First-principles data

HfIr3 (Pm-3m, cubic) (+1.5% shear, axes [001] and [110]) was studied in HISS, where its lowest ω_opt(Γ) (< 0 if imaginary) equals 147.1 cm^-1. Within HSE06, B2PSb (P-4m2, tetragonal) (constrained to the B2PAs lattice) is found to have a lowest ω_opt(Γ) (< 0 if imaginary) of 208.5 cm^-1. MgTaCu2 (P4/mmm, tetragonal) (constrained to the MgTaRu2 lattice) was studied in MACE-MPA-0 (machine-learned potential), where its lowest ω_opt(Γ) (< 0 if imaginary) equals 112.2 cm^-1. YAgS2 (P212121, orthorhombic) was studied in r2SCAN, where its lowest ω_opt(Γ) (< 0 if imaginary) equals 28.25 cm^-1. Ca3MgAg2 (P4/mmm, tetragonal) was studied in PET-MAD-S 1.6 (machine-learned potential), where its lowest ω_opt(Γ) (< 0 if imaginary) equals 61.44 cm^-1. Nb2AuC (R-3m, rhombohedral) was studied in HSE06, where its lowest ω_opt(Γ) (< 0 if imaginary) equals 75.29 cm^-1. ZrTaSeTe3 (P3m1) (+0.5% biaxial strain in the (0001) plane) was studied in r²SCAN+D3(BJ), where its lowest ω_opt(Γ) (< 0 if imaginary) equals 23.74 cm^-1. Within SevenNet-l3i5 (machine-learned potential), ordered Mg0.75Hg0.25S (Cmmm, orthorhombic) is found to have a lowest ω_opt(Γ) (< 0 if imaginary) of 56.66 cm^-1. Within PBEsol, kesterite Cu2ZnSnS4 ([001] axis strained uniaxially by +1%) is found to have a lowest ω_opt(Γ) (< 0 if imaginary) of 77.68 cm^-1. Within HSE06+D3(BJ), C4O6 (P21/c, monoclinic) (pressurized to 4 GPa) is found to have a lowest ω_opt(Γ) (< 0 if imaginary) of -93.03 cm^-1. TiCu3 (Pmmn) (-0.5% uniaxial strain along [100]) was studied in PET-OMAD-S (machine-learned potential), where its lowest ω_opt(Γ) (< 0 if imaginary) equals 108.9 cm^-1. Within HSE06, IrAl5 (Pmmm, orthorhombic) (under biaxial strain of +0.8% in the (010) plane) is found to have a lowest ω_opt(Γ) (< 0 if imaginary) of 108.5 cm^-1. Within BLYP+D3, Al2Se2ClBr (Cm, monoclinic) (constrained to the Al2Te2ClBr lattice) is found to have a lowest ω_opt(Γ) (< 0 if imaginary) of 39.61 cm^-1. Within r2SCAN, Zn6S5Se (R3m, rhombohedral) is found to have a lowest ω_opt(Γ) (< 0 if imaginary) of 39.61 cm^-1, a mean κ_lat (T = 300 K) of 18.80 W/m-K, a lattice thermal conductivity perpendicular to the c axis at room temperature of 20.56 W/m-K, a lattice contribution to the c-axis thermal conductivity at room temperature of 15.27 W/m-K and a directionally averaged lattice thermal conductivity at room temperature without isotope scattering of 19.80 W/m-K. Within r2SCAN, In4NPAs2 (P3m1, trigonal) (under biaxial strain of +3% in the (10-10) plane) is found to have a lowest ω_opt(Γ) (< 0 if imaginary) of 36.55 cm^-1. Within PBEsol, hexagonal La2O3 (P-3m1, trigonal) is found to have a lowest ω_opt(Γ) (< 0 if imaginary) of 103.6 cm^-1, a mean κ_lat (T = 300 K) of 3.862 W/m-K, a lattice thermal conductivity perpendicular to the c axis at room temperature of 3.961 W/m-K, a lattice contribution to the c-axis thermal conductivity at room temperature of 3.664 W/m-K and a directionally averaged lattice thermal conductivity at room temperature without isotope scattering of 3.863 W/m-K. Within PET-OMat-S (machine-learned potential), In6AlP7 (R3m) is found to have a lowest ω_opt(Γ) (< 0 if imaginary) of 31.08 cm^-1, a mean κ_lat (T = 300 K) of 32.30 W/m-K, a lattice thermal conductivity perpendicular to the c axis at room temperature of 35.35 W/m-K, a lattice contribution to the c-axis thermal conductivity at room temperature of 26.21 W/m-K and a directionally averaged lattice thermal conductivity at room temperature without isotope scattering of 32.45 W/m-K. Within HSE06, SrSnN2 (I-42d, tetragonal) is found to have a lowest ω_opt(Γ) (< 0 if imaginary) of 109.6 cm^-1. Within PBEsol, La3Au3SbP2H3 (R3, rhombohedral) (constrained to the La3Au3SbAs2H3 lattice) is found to have a lowest ω_opt(Γ) (< 0 if imaginary) of 50.92 cm^-1. Within PBEsol, InGa3P4 (P3m1) is found to have a lowest ω_opt(Γ) (< 0 if imaginary) of 50.47 cm^-1, a mean κ_lat (T = 300 K) of 40.70 W/m-K, a lattice thermal conductivity perpendicular to the c axis at room temperature of 46.18 W/m-K and a directionally averaged lattice thermal conductivity at room temperature without isotope scattering of 42.65 W/m-K. Fe6GaGe (P4/mmm, tetragonal) was studied in MACE-MPA-0 (machine-learned potential), where its lowest ω_opt(Γ) (< 0 if imaginary) equals 133.7 cm^-1. SrAgGe3 (I4mm) was studied in SOGGA, where its lowest ω_opt(Γ) (< 0 if imaginary) equals 71.83 cm^-1. CoInSi (P21/m, monoclinic) (under biaxial strain of +1% in the (010) plane) was studied in HSE06, where its lowest ω_opt(Γ) (< 0 if imaginary) equals 107.4 cm^-1. Within PBEsol, MgZnHg2S4 (I-42m, tetragonal) (constrained to the MgCdHg2S4 lattice) is found to have a lowest ω_opt(Γ) (< 0 if imaginary) of 35.34 cm^-1.